compound & system & theory & remark & result \\
\hline
an adlayer of NH2 on Mo(111) & 1.2 nm² cell & optB88-vdW//rev-vdW-DF2 & - & average formation energy per adsorbate at a coverage of 13.3 nm⁻², relative to gas-phase NH3 and H2 -0.74 eV; average formation energy per adsorbate at a coverage of 17.5 nm⁻², relative to gas-phase NH3 and H2 -0.40 eV \\
an adlayer of CH3C on Si/Ti-terminated C54-TiSi2(131) (axes a < b < c) & 1.11 nm² cell & rev-vdW-DF2 & not checked against measurements & average formation energy per adsorbate at a coverage of 8.1 nm⁻², relative to gas-phase CH4 and H2 1.64 eV; average formation energy per adsorbate at a coverage of 9.0 nm⁻², relative to gas-phase CH4 and H2 1.84 eV; average formation energy per adsorbate at a coverage of 10.0 nm⁻², relative to gas-phase CH4 and H2 2.02 eV \\
an adlayer of CH on Co/Si-terminated CoSi2(110) & 1.21 nm² cell & r2SCAN+rVV10//rev-vdW-DF2 & not checked against measurements & average formation energy per adsorbate at a coverage of 0.8 nm⁻², relative to gas-phase CH4 and H2 0.97 eV; average formation energy per adsorbate at a coverage of 2.5 nm⁻², relative to gas-phase CH4 and H2 1.21 eV; average formation energy per adsorbate at a coverage of 4.9 nm⁻², relative to gas-phase CH4 and H2 1.28 eV \\
ethylcyclopentadienyl adsorbates on ruthenium (0001) & simulation cell of 1.59 nm² in the surface plane & rev-vdW-DF2 & not checked against measurements & average formation energy per adsorbate at a coverage of 0.6 nm⁻², relative to gas-phase CH4 and H2 4.49 eV; average formation energy per adsorbate at a coverage of 1.3 nm⁻², relative to gas-phase CH4 and H2 4.60 eV; average formation energy per adsorbate at a coverage of 1.9 nm⁻², relative to gas-phase CH4 and H2 4.67 eV; average formation energy per adsorbate at a coverage of 2.5 nm⁻², relative to gas-phase CH4 and H2 4.73 eV; average formation energy per adsorbate at a coverage of 3.1 nm⁻², relative to gas-phase CH4 and H2 5.30 eV; average formation energy per adsorbate at a coverage of 4.4 nm⁻², relative to gas-phase CH4 and H2 6.07 eV \\